DSH+SOC run on GeS2O8 (C2/m) finished: calculated electronic band gap = 8.60 eV
hybrid DFT (HSE06) run on InGa2Al2As5 (I-4m2), +1.5% uniaxial strain parallel to [110] finished: calculated electronic band gap = 1.36 eV
HSE12+SOC run on BaPbSe2 (P63/mmc), in the unit cell of BaCaSe2 finished: calculated electronic band gap = 1.74 eV
HSE06+D3(BJ) run on ZrSn2Te6 (R-3) finished: calculated electronic band gap = 0.00 eV
hybrid DFT (HSE06) run on TiAgF6 (P-1), +1% biaxial strain in the (001) plane finished: calculated electronic band gap = 2.57 eV
hybrid DFT (HSE06) run on CdBe3SeTe3 (R3m), P = 2 GPa finished: calculated electronic band gap = 2.71 eV
PBEsol+SOC run on CuNiO2 (C2/m) finished: calculated electronic band gap = 0.00 eV; vs measured: CuNiO2 (phase not stated): band gap 2.4 eV (sol-gel film, grain size 115 nm)
hybrid DFT (HSE06) run on Y2NiSi (Amm2), in the unit cell of Y2IrSi finished: calculated electronic band gap = 0.00 eV
hybrid DFT (HSE06) run on ScAg3As2O8 (C2/m) (remark: doubtful: two programs disagree under PBEsol) finished: calculated electronic band gap = 2.73 eV
hybrid DFT (HSE06) run on HfTiN2S (I4mm) finished: calculated electronic band gap = 1.72 eV
MN15-L run on FrRb2TaO4 (I-42m), (001) biaxial strain, ε = +2% finished: calculated electronic band gap = 3.21 eV
MS0 run on ordered IrAl0.5Ga0.5 (Fm-3m), in the unit cell of Ir2ZnGa finished: calculated electronic band gap = 0.00 eV